Calculations on the RuF₄⁺ + F + 2e⁻ channel in electron ionization of gaseous RuF₅ with B2GP-PLYP-D3(BJ)//ωB97X-D3(BJ) (remark: not checked against measurements; a ground state's spin is unsure) yield a thermodynamic threshold (T = 0 K) of 14.13 eV.
With B2GP-PLYP-D3(BJ)//ωB97X-D3(BJ), we obtain for the gas-phase dissociative ionization e⁻ + NiO(OH) → NiO⁺ + OH + 2 e⁻ (remark: not checked against measurements) a thermodynamic threshold (T = 0 K) of 12.15 eV.
Calculations on the polar dissociation of an isolated AgCl(CO) molecule to Ag(CO)⁺ and Cl⁻ by electron impact with ωB97M-V//ωB97X-D3(BJ) (remark: not checked against measurements) yield a thermodynamic threshold (T = 0 K) of 7.00 eV.
With B2GP-PLYP-D3(BJ)//ωB97X-D3(BJ), we obtain for the gas-phase dissociative electron attachment e⁻ + ZnMeBr → ZnMe⁻ + Br (remark: not checked against measurements) a thermodynamic threshold (T = 0 K) of 3.32 eV.
Calculations on the gas-phase dissociative ionization e⁻ + CHBrI → CBrI⁺ + H + 2 e⁻ with B2GP-PLYP-D3(BJ)//ωB97X-D3(BJ) (remark: not checked against measurements) yield a thermodynamic threshold (T = 0 K) of 12.10 eV.
With B2GP-PLYP-D3(BJ)//ωB97X-D3(BJ), we obtain for the SnOI + I⁺ + 2e⁻ channel in the electron ionization of gas-phase SnOI₂ (remark: not checked against measurements) a thermodynamic threshold (T = 0 K) of 12.28 eV.
With CCSD(T)//ωB97X-D3(BJ), we obtain for the gas-phase dissociative ionization e⁻ + MeSH → CH3 + SH⁺ + 2 e⁻ (parent molecule: methanethiol) (remark: not checked against measurements) a thermodynamic threshold (T = 0 K) of 13.44 eV.
With CCSD(T)//ωB97X-D3(BJ), we obtain for the gas-phase dissociative ionization e⁻ + WOS → WS⁺ + O + 2 e⁻ (remark: not checked against measurements; a large triples correction; a ground state's spin is unsure) a thermodynamic threshold (T = 0 K) of 14.50 eV.
Calculations on the gas-phase ion-pair formation e⁻ + Sn(iPr)(NMe2)2 → Sn(iPr)(NMe2)⁺ + NMe2⁻ + e⁻ with B2GP-PLYP-D3(BJ)//ωB97X-D3(BJ) (remark: not checked against measurements) yield a thermodynamic threshold (T = 0 K) of 7.79 eV.
With PBE0-D3(BJ)//ωB97X-D3(BJ), we obtain for the gas-phase ion-pair formation e⁻ + Ru(C4H6)(CO)2 → Ru(CO)2⁻ + 1,3-C4H6⁺ + e⁻ (ligand: butadiene) (remark: not checked against measurements) a thermodynamic threshold (T = 0 K) of 10.03 eV.
With B2GP-PLYP-D3(BJ)//ωB97X-D3(BJ), we obtain for the gas-phase dissociative electron attachment e⁻ + AcOtBu → CH3C(O)OC(CH3)2 + CH3⁻ (parent molecule: tert-butyl acetate) (remark: not checked against measurements) a thermodynamic threshold (T = 0 K) of 3.68 eV.
Calculations on dissociative electron attachment to gas-phase CoHCl yielding Cl⁻ and CoH with ωB97M-V//ωB97X-D3(BJ) (remark: not checked against measurements) yield a thermodynamic threshold (T = 0 K) of 0.34 eV.
Calculations on the gas-phase dissociative electron attachment e⁻ + BMe2(SiCl3) → BMe(SiCl3)⁻ + CH3 with ωB97M-V//ωB97X-D3(BJ) (remark: not checked against measurements) yield a thermodynamic threshold (T = 0 K) of 2.86 eV.
With ωB97M-V//ωB97X-D3(BJ), we obtain for the gas-phase dissociative ionization e⁻ + BH(OtBu) → BH⁺ + OtBu + 2 e⁻ (remark: not checked against measurements) a thermodynamic threshold (T = 0 K) of 14.83 eV.
With ωB97M-V//ωB97X-D3(BJ), we obtain for the gas-phase dissociative ionization e⁻ + In(allyl)2 → In(allyl) + allyl⁺ + 2 e⁻ (remark: not checked against measurements; a structure keeps a stray imaginary mode) a thermodynamic threshold (T = 0 K) of 8.31 eV.
Calculations on dissociative electron attachment to gas-phase SnFCl₂ yielding F⁻ and SnCl₂ with r²SCAN-D4//ωB97X-D3(BJ) (remark: not checked against measurements) yield a thermodynamic threshold (T = 0 K) of -0.23 eV.
With ωB97M-V//ωB97X-D3(BJ), we obtain for the gas-phase dissociative ionization e⁻ + HfCl4(NCMe) → HfCl4 + MeCN⁺ + 2 e⁻ (NCMe: acetonitrile) (remark: not checked against measurements) a thermodynamic threshold (T = 0 K) of 12.60 eV.
Calculations on the gas-phase dissociative electron attachment e⁻ + GeH2(iBu) → GeH2⁻ + iBu with CCSD(T)//ωB97X-D3(BJ) (remark: not checked against measurements) yield a thermodynamic threshold (T = 0 K) of 1.02 eV.
Calculations on the gas-phase dissociative ionization e⁻ + Sb(NMe2)2 → Sb(NMe2)⁺ + NMe2 + 2 e⁻ with PBE0-D3(BJ)//ωB97X-D3(BJ) (remark: not checked against measurements) yield a thermodynamic threshold (T = 0 K) of 8.84 eV.
Calculations on the SiI₂⁺ + Cl + 2e⁻ channel in electron ionization of gaseous SiClI₂ with CCSD(T)//ωB97X-D3(BJ) (remark: not checked against measurements) yield a thermodynamic threshold (T = 0 K) of 11.56 eV.
Calculations on the gas-phase dissociative ionization e⁻ + Si(vinyl)F2 → Si(vinyl)F⁺ + F + 2 e⁻ with PBE0-D3(BJ)//ωB97X-D3(BJ) (remark: not checked against measurements) yield a thermodynamic threshold (T = 0 K) of 13.62 eV.
Calculations on O₂CH⁻ formation from SiF₃(O₂CH) by gas-phase DEA with loss of neutral SiF₃ with B2GP-PLYP-D3(BJ)//ωB97X-D3(BJ) (remark: not checked against measurements) yield a thermodynamic threshold (T = 0 K) of 1.92 eV.
With B2GP-PLYP-D3(BJ)//ωB97X-D3(BJ), we obtain for NH₂⁻ formation from CoCl(NH₂) by gas-phase DEA with loss of neutral CoCl (remark: not checked against measurements; an electronic state is unsure; spin-contaminated) a thermodynamic threshold (T = 0 K) of 3.10 eV.
Calculations on the gas-phase dissociative ionization e⁻ + SiBr2 → SiBr + Br⁺ + 2 e⁻ with PBE0-D3(BJ)//ωB97X-D3(BJ) (remark: not checked against measurements) yield a thermodynamic threshold (T = 0 K) of 15.44 eV.
Calculations on OH⁻ formation from HfF₂(OH)₂ by gas-phase DEA with loss of neutral HfF₂(OH) with B2GP-PLYP-D3(BJ)//ωB97X-D3(BJ) (remark: not checked against measurements) yield a thermodynamic threshold (T = 0 K) of 4.02 eV.
Calculations on the Si(NiPr₂) + H⁺ + 2e⁻ channel in the electron ionization of gas-phase SiH(NiPr₂) with PBE0-D3(BJ)//ωB97X-D3(BJ) (remark: not checked against measurements) yield a thermodynamic threshold (T = 0 K) of 16.69 eV.
With ωB97M-V//ωB97X-D3(BJ), we obtain for the gas-phase dissociative electron attachment e⁻ + Ge(tBu)Cl3 → GeCl3⁻ + tBu (remark: not checked against measurements) a thermodynamic threshold (T = 0 K) of -0.75 eV.
Calculations on the capture of a free electron by vapor-phase Si(CF₃)F with dissociation to SiF⁻ + CF₃ with PBE0-D3(BJ)//ωB97X-D3(BJ) (remark: not checked against measurements) yield a thermodynamic threshold (T = 0 K) of 1.87 eV.
Calculations on the gas-phase dissociative ionization e⁻ + BMe2(NHtBu) → BMe(NHtBu)⁺ + CH3 + 2 e⁻ with r²SCAN-D4//ωB97X-D3(BJ) (remark: not checked against measurements) yield a thermodynamic threshold (T = 0 K) of 9.58 eV.
Calculations on the gas-phase dissociative ionization e⁻ + IrClBr3 → IrBr3 + Cl⁺ + 2 e⁻ with ωB97M-V//ωB97X-D3(BJ) (remark: not checked against measurements; a ground state's spin is unsure) yield a thermodynamic threshold (T = 0 K) of 15.20 eV.
With PBE0-D3(BJ)//ωB97X-D3(BJ), we obtain for the gas-phase dissociative ionization e⁻ + GaMeBr2 → GaBr2 + CH3⁺ + 2 e⁻ (remark: not checked against measurements) a thermodynamic threshold (T = 0 K) of 13.00 eV.
With PBE0-D3(BJ)//ωB97X-D3(BJ), we obtain for the gas-phase dissociative ionization e⁻ + AlH2(tBu) → AlH2⁺ + tBu + 2 e⁻ (remark: not checked against measurements) a thermodynamic threshold (T = 0 K) of 9.90 eV.